At the phonons at Γ and the response to a field (r2SCAN+rVV10) level, BaSn<sub>3</sub>S<sub>4</sub> (#14) (temperature: 900, bands: hse06, carriers: holes, doping: 19) shows a relative permittivity ε<sub>r</sub> (static, AMSET input) of 33.7 and an effective polar-optical-phonon (POP) energy of 20 meV.

According to phonons at Γ and the response to a field (r2SCAN+rVV10), CdAlBiTe (R3m) (temperature: 600, bands: hse06, carriers: electrons, doping: 19) has a relative permittivity ε<sub>r</sub> (static, AMSET input) of 13.9 and an effective polar-optical-phonon (POP) energy of 23 meV.

According to phonons at Γ and the response to a field (r2SCAN+rVV10), Rb3Ag3P2 (R-3m) has a relative permittivity ε<sub>r</sub> (static, AMSET input) of 10.6 and an effective polar-optical-phonon (POP) energy of 14 meV.

At the phonons at Γ and the response to a field (r2SCAN) level, Bi<sub>3</sub>W<sub>2</sub>SbO<sub>12</sub> (#1) shows a relative permittivity ε<sub>r</sub> (static, AMSET input) of 52.1 and an effective polar-optical-phonon (POP) energy of 45 meV.